Calculated properties

DFT (LDA) gives a thin film exposing the (010) face of AuAsTe (film thickness ~8 Å, plane indexed on the ordered lattice, Sb replacing the outermost As atoms) a D(E) averaged from about 0.2 eV below to about 0.2 eV above EF of 0.370 states/eV per atom.
HISS predicts that TaPd(110) surface [No. 123] (3.9 Å thick) has a D(E) averaged from about 0.2 eV below to about 0.2 eV above EF of 0.631 states/eV per atom.
r²SCAN-L gives Ga₄N₂PAs [No. 8] a D(E) averaged from about 0.2 eV below to about 0.2 eV above EF of 0.096 states/eV per atom.
DFT (LDA) gives Ni₂AuAgSn₄(010) surface [No. 12] (6.1 Å thick) a D(E) averaged from about 0.2 eV below to about 0.2 eV above EF of 0.532 states/eV per atom.
DFT-PBEsol gives TiCo₂Al₂(110) surface [No. 107] (11.9 Å thick) a D(E) averaged from about 0.2 eV below to about 0.2 eV above EF of 0.786 states/eV per atom.
DFT-HSE06 gives a thin film exposing the (110) face of Ni₂CuSb (ca. 10 Å thick, outermost copper exchanged for gold) a D(E) averaged from about 0.2 eV below to about 0.2 eV above EF of 0.367 states/eV per atom.
DFT-PBEsol predicts that a (11-20) film of Fe3CoNi (about 7 Å thick, with Ru for the outermost Fe) (remark: doubtful) has a D(E) averaged from about 0.2 eV below to about 0.2 eV above EF of 1.445 states/eV per atom, an electron spin polarization in an energy window around EF of -8.28 % and a max. atomic spin moment ms of 2.346 μB.
DFT-PBEsol predicts that Ti₄MoIr₅ [No. 123] has a D(E) averaged from about 0.2 eV below to about 0.2 eV above EF of 0.950 states/eV per atom.
vdW-DF3-opt1 gives YNi₂Al₂(100) surface [No. 139] (7.9 Å thick) (remark: doubtful) a D(E) averaged from about 0.2 eV below to about 0.2 eV above EF of 0.683 states/eV per atom.
vdW-DF2 gives Rh₃NiAl₆ [No. 156] a D(E) averaged from about 0.2 eV below to about 0.2 eV above EF of 0.499 states/eV per atom.
DFT (LDA) predicts that Ba₂ScO₄ [No. 139] has a D(E) averaged from about 0.2 eV below to about 0.2 eV above EF of 1.163 states/eV per atom.
HISS predicts that a thin film exposing the (110) face of MgTaPt₂ (film thickness ~12 Å) has a D(E) averaged from about 0.2 eV below to about 0.2 eV above EF of 0.455 states/eV per atom.
DFT-PBEsol predicts that the (10-10) surface of Mn3Ga [P63/mmc] (4.4 Å film) (remark: not the ground state; doubtful) has a D(E) averaged from about 0.2 eV below to about 0.2 eV above EF of 0.811 states/eV per atom, an electron spin polarization in an energy window around EF of -46.28 % and a max. atomic spin moment ms of 2.186 μB.
vdW-DF-cx gives Sr₂O₅I(100) surface [No. 5] (9.1 Å thick) a D(E) averaged from about 0.2 eV below to about 0.2 eV above EF of 0.562 states/eV per atom.
DFT-PBEsol predicts that Nb₂WMo [No. 225] has a D(E) averaged from about 0.2 eV below to about 0.2 eV above EF of 0.575 states/eV per atom and an average Fermi velocity of 8.209 10⁵ m/s.
SG4 gives Ta₁₀Nb(001) surface [No. 12] (14.2 Å thick) a D(E) averaged from about 0.2 eV below to about 0.2 eV above EF of 1.188 states/eV per atom.
r²SCAN+SOC predicts that the (0001) surface of V2WMo2 [R-3m] (8.9 Å film) has a D(E) averaged from about 0.2 eV below to about 0.2 eV above EF of 0.890 states/eV per atom.
HISS predicts that MnFe₂Ni(110) surface [No. 99] (5.2 Å thick) has a D(E) averaged from about 0.2 eV below to about 0.2 eV above EF of 0.194 states/eV per atom, an electron spin polarization in an energy window around EF of 21.82 % and a max. atomic spin moment ms of 4.217 μB.
v2-sregTM gives Ta₂Ni₃Al(101̄0) surface [No. 194] (8.4 Å thick) a D(E) averaged from about 0.2 eV below to about 0.2 eV above EF of 1.345 states/eV per atom.
HISS gives Pd₃In(0001) surface [No. 194] (11.3 Å thick) (remark: doubtful) a D(E) averaged from about 0.2 eV below to about 0.2 eV above EF of 0.229 states/eV per atom.
DFT-HSE06 gives SrAu₃Sn₂(100) surface [No. 12] (8.3 Å thick) (remark: doubtful) a D(E) averaged from about 0.2 eV below to about 0.2 eV above EF of 0.220 states/eV per atom.
DFT-PBEsol predicts that the (100) surface of Sr2Pt2Al3 [C2/m] (4.9 Å film) (remark: doubtful) has a D(E) averaged from about 0.2 eV below to about 0.2 eV above EF of 0.574 states/eV per atom.
vdW-DF-cx predicts that Co₃Ni [No. 194] has a D(E) averaged from about 0.2 eV below to about 0.2 eV above EF of 0.690 states/eV per atom, an electron spin polarization in an energy window around EF of -54.46 % and a max. atomic spin moment ms of 1.602 μB.
HISS predicts that Hf₂Ti₂C₃N(112̄0) surface [No. 166] (7.9 Å thick) has a D(E) averaged from about 0.2 eV below to about 0.2 eV above EF of 0.191 states/eV per atom.
vdW-DF2 gives Ta₂BP [No. 194] a D(E) averaged from about 0.2 eV below to about 0.2 eV above EF of 0.224 states/eV per atom.
r²SCAN+SOC gives the (110) surface of MgScPtAu [F-43m] (6.9 Å film) a D(E) averaged from about 0.2 eV below to about 0.2 eV above EF of 0.561 states/eV per atom.
DFT-r2SCAN predicts that NbMnIrAl(110) surface [No. 216] (6.4 Å thick) has a D(E) averaged from about 0.2 eV below to about 0.2 eV above EF of 0.621 states/eV per atom, an electron spin polarization in an energy window around EF of 24.71 % and a max. atomic spin moment ms of 4.264 μB.
DFT-r2SCAN gives Sc₄IrCoNi₂(112̄0) surface [No. 166] (11.1 Å thick) a D(E) averaged from about 0.2 eV below to about 0.2 eV above EF of 0.586 states/eV per atom.
DFT-HSE06 gives the (11-20) surface of LaYBi2 [R-3m] (11.3 Å film) a D(E) averaged from about 0.2 eV below to about 0.2 eV above EF of 0.234 states/eV per atom.
SCAN+rVV10 gives a thin film exposing the (001) face of Pd₂Te (ca. 12 Å thick, outermost palladium exchanged for platinum) a D(E) averaged from about 0.2 eV below to about 0.2 eV above EF of 0.451 states/eV per atom.
DFT-r2SCAN gives Sr₄IrPd(001) surface [No. 15] (6.4 Å thick) a D(E) averaged from about 0.2 eV below to about 0.2 eV above EF of 0.720 states/eV per atom.
DFT-PBEsol predicts that VMo₁₁(001) surface [No. 71] (19.8 Å thick) has a D(E) averaged from about 0.2 eV below to about 0.2 eV above EF of 0.692 states/eV per atom.